compound  space group  system  theory  remark  result  lab value
monoclinic Pt4S3Se3Te2  Pm  +4.5% [100] uniaxial strain, lateral dimensions fixed  PBE+D3(BJ)  doubtful  DOS within ~0.4 eV of E_F 0.247 states/eV per atom  -
LaLuO3  P3m1  -  DFT-PBEsol  -  low-frequency dielectric constant 21.3  LaLuO3 (perovskite, Pnma): static permittivity = 22 (single crystal)